Calculated properties

Crystal	Space group	System	Functional	Distance between the Ga-Se neighbours that the load stretches most (at 0% tensile strain) [Å]	Distance between the Ga-Se neighbours that the load stretches most (at 1% tensile strain) [Å]	Distance between the Ga-Se neighbours that the load stretches most (at 2.5% tensile strain) [Å]	Distance between the Ga-Se neighbours that the load stretches most (at 5% tensile strain) [Å]	Distance between the Ga-Se neighbours that the load stretches most (at 7.5% tensile strain) [Å]	Distance between the Ga-Se neighbours that the load stretches most (at 10% tensile strain) [Å]
GaAs (gallium monoarsenide)	No. 216	ordered alloy with Se on 1 of 8 As sites, charge-neutral Ga8As7Se cell with F-43m symmetry, under [111] uniaxial tensile stress, remaining stresses zero	DFT (r2SCAN)	2.561	2.573	2.600	2.656	2.728	2.826